Calculated properties

β-Si3N4(0001) carrying 6.0 nm⁻² F and 6.0 nm⁻² NH, recoil ejection of SiF from the surface, kick 50° from the outward normal at a random open azimuth to the group SiF as a whole, which has 3 Si-N bonds to the surface and whose Si lies 1.28 Å below the highest atom, 1.50 nm² cell at 0 K, one trajectory after a recoil of 27.73 eV by r²SCAN molecular dynamics => maximum attractive force on the departing SiF 5.98 eV/Å, increase in SiF height at maximum force F_max 0.86 Å, emission angle θ with respect to the surface normal as the SiF comes clear 61 °, lateral kinetic energy of SiF as it clears the surface 4.95 eV, rovibrational kinetic energy of SiF as it clears the surface 1.25 eV, total kinetic energy of the slab atoms at the moment the SiF comes clear 3.75 eV
isolated h-BN monolayer, one impact of a neutral 25 eV F atom, incidence normal to the surface, impact site 0.1 Å from the uppermost B atom, passing 0.10 Å from B sitting at the top and 1.38 Å from N sitting at the top, target at 0 K, depths relative to the host's topmost atom, positive down by r²SCAN molecular dynamics (remark: one trajectory, not a mean) => instantaneous projectile kinetic energy (t = 49.4 fs) 0.84 eV, instantaneous projectile kinetic energy (t = 73 fs) 0.71 eV, instantaneous projectile kinetic energy (t = 96.9 fs) 0.67 eV